compound; space group; case; method; remark; result
Zn2Sn2GeO8; C2/m, #12; (100) face, film 15.6 angstroms in thickness; PBEsol; -; "mean nearest-neighbour (NN) spacing 1.943 angstrom; distance between the top and bottom atomic planes of the slab 14.32 angstrom; minimum nearest-neighbour distance 1.877 angstrom"
TiPt2S2Se4; P-3m1, #164; P_{Se} (site 1 of 2), 1-in-16 replacement; HSE06+D3(BJ); doubtful: it includes the strain energy of another functional's geometry; substitutional energy 0.9 eV
Mo3ReS7Te; Pm, #6; Vac_{S}× (site 1 of 7), 24 atoms per supercell; rVV10; -; "density of electronic states g(E) within roughly 0.4 eV on either side of the Fermi level 0.172 states/eV per atom; total magnetic moment per cell 0.000 μ_B; highest spin moment of any atom 0.000 μ_B"
BaZn2AlSn; I4mm, #107; In_{Al}, 1-in-5 replacement; PBEsol; -; density of electronic states g(E) within roughly 0.4 eV on either side of the Fermi level 0.336 states/eV per atom
V2MoMn; P4/mmm, #123; Va_{Mo}×, relative to the pure elements, supercell of 32 atoms; LDA; doubtful: it includes the strain energy of another functional's geometry; ΔEf 3.4 eV
CdHgTe2; P3m1, #156; Al_{Cd} (site 3 of 3), 1-in-9 replacement; PET-OMAD-S+D3(BJ) (machine-learned potential); -; substitutional energy 0.0 eV
PdTeI2; P21/m, #11; 2D form, 2 ML; HSE06+D3(BJ); -; valence band maximum below the vacuum level 5.9 eV
LuPtAl; Pnma, #62; -; r2SCAN; -; density of electronic states g(E) within roughly 0.4 eV on either side of the Fermi level 0.426 states/eV per atom
MnFe2PtNi2; P4mm, #99; (110) face, film 3.7 angstroms in thickness; N12; not the ground state; net magnetic moment μ 1.9 Bohr magnetons per atom
K2NaCrH6; Fm-3m, #225; -; GAM; -; highest spin moment of any atom 3.134 μ_B
GeSi4C4Sn; I-4, #82; Si_{Sn}×, relative to the pure elements, supercell of 40 atoms; rVV10; doubtful: it includes the strain energy of another functional's geometry; ΔEf -1.4 eV
Cu2CdGeSe2Te2; C2; Ga substituting for Ge, 1 in 4; r2SCAN+rVV10; -; "calculated largest energy gap near the Fermi level 0.241 eV; calculated HOMO-LUMO gap 0.000 eV"